Computed values

1. diamond cubic elemental silicon (Fd-3m), boron–platinum defect pair (B_Si–Pt_Si), net spin 0 μB at charge +1 and 1 μB at charge 0: HISS (remark: such values missed their lab check) E_rel (q = +1, from the q = 0 geometry) 0.09 eV, Huang–Rhys factor on the q = +1 potential energy surface, starting from the q = 0 structure 4.5, effective mode energy in charge state +1, one-dimensional +1/0 configuration coordinate 21 meV, E_rel (q = 0, from the q = +1 geometry) 0.10 eV, Huang–Rhys factor on the q = 0 potential energy surface, starting from the q = +1 structure 4.8, effective mode energy in charge state 0, one-dimensional +1/0 configuration coordinate 22 meV
2. gaseous Ru(NMe2), name: (dimethylamido)ruthenium: G0W0@ωB97X-D3(BJ)//ωB97X-D3(BJ) (remark: not checked against measurements) binding energy of occupied level 13 counted down from the HOMO, degenerate levels counted once 15.0 eV, binding energy of occupied level 14 counted down from the HOMO, degenerate levels counted once 15.3 eV, binding energy of occupied level 15 counted down from the HOMO, degenerate levels counted once 19.4 eV, binding energy of occupied level 16 counted down from the HOMO, degenerate levels counted once 22.4 eV, binding energy of occupied level 17 counted down from the HOMO, degenerate levels counted once 26.7 eV
3. tantalum disilicide (TaSi2) (P6_222), isolated [10-10] wire in vacuum, 0.82 nm in diameter,, 30 atoms per repeat, as Ta10Si20, 300 K, current along the wire: PBEsol + non-self-consistent spin-orbit coupling on rescaled r2SCAN geometries (remark: not checked against measurements) ballistic conductance at -0.2 eV relative to the Fermi level 2.98 G₀, ballistic conductance at -0.1 eV relative to the Fermi level 3.11 G₀, ballistic conductance at +0.1 eV relative to the Fermi level 2.62 G₀, ballistic conductance at +0.2 eV relative to the Fermi level 3.05 G₀
4. a-InGaZnO4 with 6.9 surface OH sites per nm², band of the bend of OH bonded to Ga (one mode per cell) at the reacting site before the step O-SnMe3* + H2O → O-SnMe2(OH)* + CH4 (earlier: SnMe4 binds at O-H and loses Me as CH4), 1.2 nm² cell: rev-vdW-DF2 (remark: not checked against measurements; one small patch, and a learned potential made the glass) integrated IR absorption intensity per cell, polarised along the surface normal 12 km/mol
5. orthorhombic antipolar ZrO2 (space group No. 61, Pbca) containing gallium on 12.5% of its cation sites and charge-balancing oxygen vacancies on 3.12% of its O sites, clamped to the polar phase's (111) plane at 0% biaxial strain, in its own lowest orientation, one quasi-random Zr28Ga4O62 cell: LDA (remark: not checked against measurements) shortest cell edge in the pseudocubic setting 4.977 Å, intermediate-length cell edge in the pseudocubic setting 5.023 Å, longest pseudocubic lattice parameter 5.187 Å
6. bare wurtzite ZnO(10-10), Cl atom (bonded to 2 Zn of the surface) of reacted HCl (split into Cl (on Zn) and H (on O)), coverage 0.75 per nm²: r2SCAN ΔSCF on r2SCAN+rVV10 geometries (remark: its lab check passed, but had no case like this; other products may be lower) binding energy E_b of the chlorine 2p3/2 level with respect to the vacuum level of the surface without adsorbates (calibrated to one measured line) 203.76 eV
7. m-ZrO2(001), clean surface, etch step *OH + *OH → *O + H2O(g) (H2O forming from OH and a neighbouring OH; once the site has reacted with 2 HBr), 1.07 nm² cell: rev-vdW-DF2//r2SCAN+rVV10 (remark: not checked against measurements; the initial surface may have a lower form; the product is barely a minimum; the surface is metastable, as it has a lower form) ΔE to the adsorbed final state, prior to desorption 0.09 eV
8. a-InGaZnO (In:Ga:Zn = 2:3:1), O atom (bonded to 2 In and 1 Ga; 2.69 Å from the defect) at an O vacancy holding one H (charge +1; as H on metal; the missing O was bonded to 2 In and 2 Ga; nearest metals Ga at 1.9 Å, Ga at 2.4 Å, In at 2.4 Å, In at 2.8 Å and In at 3.4 Å): LAK on r2SCAN geometries (remark: such values missed their lab check; a learned potential made the glass) ¹⁷O quadrupolar coupling constant C_Q 5.28 MHz
9. gaseous SiF2Cl, name: chlorodifluorosilyl radical: G0W0@ωB97X-D3(BJ)//ωB97X-D3(BJ) (remark: not checked against measurements) binding energy of occupied level 7 counted down from the HOMO, degenerate levels counted once 16.5 eV, binding energy of occupied level 8 counted down from the HOMO, degenerate levels counted once 17.0 eV, binding energy of occupied level 9 counted down from the HOMO, degenerate levels counted once 17.4 eV, binding energy of occupied level 10 counted down from the HOMO, degenerate levels counted once 18.2 eV, binding energy of occupied level 11 counted down from the HOMO, degenerate levels counted once 19.9 eV, binding energy of occupied level 12 counted down from the HOMO, degenerate levels counted once 26.3 eV
10. α-cristobalite SiO2(101) with a single-silanol density of 4.9 nm⁻², band of the antisymmetric N-C stretch of CH3 bonded to N (mixed with the rock of CH3 bonded to N; 3 modes per cell) at the reacting site after the step Zr-O-H* + Hf(NMe2)4 → Zr-O-Hf(NMe2)3* + HNMe2 (earlier: ZrCl4 binds at O-H and loses Cl as HCl, then H2O replaces the grafted group's Cl with OH, releasing HCl (three times)), 1.6 nm² cell: r2SCAN+rVV10 (remark: not checked against measurements; the product may have lower forms) integrated IR absorption intensity per cell, polarised along the surface normal 24 km/mol
11. intermediate in the gas-phase protonolysis reaction Ta(OH)3Cl2 + H2O → Ta(OH)4Cl + HCl, singlet, whose only reacting bonds are the old H-O and the new Ta-O, off the path: r2SCAN-D4//ωB97X-D3(BJ) (remark: not checked against measurements) H(298 K) − ΣH(free reactants, 298 K) -12.1 kJ mol⁻¹
12. reaction Ru(CH2CHCHCH2)(PhEt)(g) + 4 CH3OH(g) → Ru(s) + 6 C2H4(g) + 4 HCHO(g), PhEt: ethylbenzene: rev-vdW-DF2 (remark: this method missed its lab check, putting depositions too far uphill) E_elec(products) − E_elec(reactants) 5.70 eV, ΔG_rxn (200 °C, each gas at 1 bar) 1.09 eV, ΔG_rxn (300 °C, each gas at 1 bar) 0.28 eV, ΔG_rxn (400 °C, each gas at 1 bar) -0.53 eV
13. InN in the P63mc structure containing 8.9×10²⁰ selenium impurities per cubic centimeter on 2.78% of the nitrogen lattice positions, periodic array of neutral dopants, at the undoped r2SCAN lattice, no spin-orbit coupling: LAK on r2SCAN geometries (remark: not checked against measurements) band velocity renormalization v/v_undoped at the Fermi surface (corrected for Brillouin-zone folding) 1, unfolded spectral weight at the Fermi level 97 %, Se band character at E_F 1.0 %, fraction of the band on the replaced host atom prior to doping, at the Fermi surface 1.6 %
14. bare p(2×2) reconstruction of Ge(100), dimers buckled, reaction SiH2(NEt2)2 → SiH2(NEt2)* + NEt2* (dissociative adsorption), 1.28 nm² cell: r2SCAN+rVV10 (remark: this method missed its lab check on barriers; crowded by its periodic images) E_a (relative to the adsorbed state) 0.47 eV, energy of the transition state above the separated reactants -0.94 eV, reverse barrier height E_b,rev 0.36 eV, energetic span δE, max(E_j − E_i) with state j after state i 0.47 eV
15. polar o-phase (Pca21) Hf0.5Zr0.5O2 (001) layer between two grounded Si-terminated CoSi2 (001) contacts, 8 cation planes thick, ordered alloy, fluorite-type CoSi2 strained to fit the film, abrupt single-domain model, polarization counted from cubic fluorite: RPBE on r2SCAN+rVV10 geometries (remark: not checked against measurements; the electrode is strained by up to 5.1%) out-of-plane electric field E_film (negative if opposed to the polarization P) -0.1 MV/cm
16. surface reaction SiClF_ads → SiF_ads + Cl_ads on CoSi2(110), Co/Si termination: optB88-vdW//rev-vdW-DF2 (remark: not checked against measurements) Δ_rE for separately adsorbed species -0.25 eV
17. Cl on Co sites at the coincidence-matched Ru(0001)/B20 CoSi(001) interface, substituting on the most open Co site, one solute atom per 0.96 nm², matched at 5:15 surface cells, rotated by 11.6°, Ru strained by 2.5% and -1.4%: r2SCAN (remark: not checked against measurements; an idealized interface, with no sites tried inside the Ru; r2SCAN probably overstates its magnetism; may not be fully relaxed; the host has moments that may be an artifact; the interface was relaxed in a higher electronic state; the solute relaxes over 1 Å off that site) energy change on moving the solute from a substitutional site in bulk CoSi to the segregation site -2.93 eV
18. bare c(4×4)β-reconstructed GaAs(001) surface, reaction SbH3(g) → SbH2* + H* (dissociative adsorption) at the two atoms of one dimer (bare As and bare As), the dimer is the middle one of its block, 1.28 nm² cell: r2SCAN+rVV10 (remark: this method missed its lab check on barriers; other bonds change too) reverse barrier height E_b,rev 0.39 eV
19. Si–N bond cleavage in the silicon nitride cluster model SiH(OH)2-NHSiH3 by F⁻ with NH4⁺ in aqueous solution, 3 further explicit waters, etchant at 1 mol/L, its parts already together, associative path: PBE0-D3(BJ)/SMD//B3LYP-D4 (remark: this method missed its lab check; the change with temperature is unreliable; ωB97M-V's Si-N barriers are far below those from measured etch rates) lg(k/s⁻¹) per bond from Eyring theory at 80 °C and c(preassociated etchant) = 1 mol/L 3.7
20. polar Pca2₁ phase of HfO2 with 6.25 cat.% Mg and 6.25 cat.% W, stress-free, one quasi-random Hf28Mg2W2O64 cell: PBEsol (remark: not checked against measurements) a 5.221 Å, b 4.998 Å, unit-cell dimension along the c axis 5.032 Å
21. a single W adatom on Pd(100): transition-state theory on r2SCAN+rVV10 with PBEsol's prefactor (remark: this method missed its lab check on barriers; the adatom is metastable, as it's lower once it enters or rearranges the surface; the slab's magnetism may be an artefact; the prefactor is assumed, and may be tenfold off; only a scale, as the barrier is under 3 kT) Γ_ex per path for adatom exchange with a surface atom at 25 °C 3.9e+12 s⁻¹, Γ_ex per path for adatom exchange with a surface atom at 100 °C 3.9e+12 s⁻¹, Γ_ex per path for adatom exchange with a surface atom at 250 °C 3.9e+12 s⁻¹, Γ_ex per path for adatom exchange with a surface atom at 400 °C 3.9e+12 s⁻¹
22. a-InGaZnO (In:Ga:Zn = 2:1:1), O atom (bonded to 3 In; 3.77 Å from the defect) at an O vacancy (charge +2; the missing O was bonded to 3 In and 1 Ga; nearest metals In at 2.2 Å, In at 2.3 Å, Ga at 2.4 Å, In at 2.5 Å and In at 3.3 Å): HSE06 on r2SCAN geometries (remark: such values missed their lab check; a learned potential made the glass; the sign means little, as η is near 1) ¹⁷O quadrupolar coupling constant C_Q 3.59 MHz
23. a-InGaZnO (In:Ga:Zn = 2:1:3), O atom (bonded to 2 In and 2 Zn; 3.45 Å from the defect) at interstitial H (charge -1; as a hydroxyl; nearest metals Zn at 2.6 Å, Zn at 2.6 Å, In at 2.6 Å, In at 2.8 Å and In at 2.8 Å): LAK on r2SCAN geometries (remark: such values missed their lab check; a learned potential made the glass; it may ionize in a larger cell; metals trap two of the electrons, and in HSE06 such forms are almost never as stable as charge +1; includes a lasting rearrangement of the glass; the sign means little, as η is near 1) ¹⁷O quadrupolar coupling constant C_Q 1.66 MHz
24. C54 TiSi2(001)/3C-SiC(111) (Si-terminated) coincidence interface with Ru at a substitutional Si site, substituting on the most open Si site, one solute atom per 0.59 nm², matched at 3:7 surface cells, rotated by 10.7°, SiC strained by 1.6% and 1%, with a the shortest axis and c the longest: r2SCAN (remark: not checked against measurements; an idealized interface, with no sites tried inside the SiC) energy change on moving the solute from a substitutional site in bulk TiSi2 to the segregation site -3.40 eV